DFT results

According to r²SCAN, the (001) surface of Ti2N (Cmcm) has a work function of 3.66 eV.
At the r²SCAN level, the (001) surface of GdCoSi (P4/nmm) shows a work function of 2.82 eV.
According to r²SCAN, a (100)-oriented surface of Mn (manganese) (P4_132, #213) has a work function of 3.87 eV. In experiments on Mn (bcc), the work function is 4.1 eV.
According to DFT-LDA, a (10-12)-oriented surface of ScWSi (P-62m, #189) has a work function of 3.83 eV.
At the r²SCAN level, a (100)-oriented surface of Th3Ga2 (P4/mbm, #127) shows a work function of 3.43 eV.
At the r²SCAN level, a (010)-oriented surface of La2PdCu5 (Cmcm, #63) shows a work function of 2.87 eV.
At the r2SCAN+rVV10 level, the (101) surface of Cu2SeBr (I-42d) shows a work function of 5.70 eV.
According to r2SCAN+rVV10, a (131)-oriented surface of ThReB4 (Cmmm, #65) has a work function of 3.88 eV.
At the r²SCAN level, a (110)-oriented surface of NiPdSi2 (Pmc2_1, #26) (no spin) shows a work function of 4.79 eV.
According to r²SCAN, a (211)-oriented surface of Sc2Au2Sn (P4/mbm, #127) has a work function of 4.01 eV.
At the r²SCAN level, a (001)-oriented surface of Pd3B (Pnma, #62) shows a work function of 4.89 eV.
According to r²SCAN, a (001)-oriented surface of Y5Fe2Te2 (Cmcm, #63) has a work function of 3.71 eV.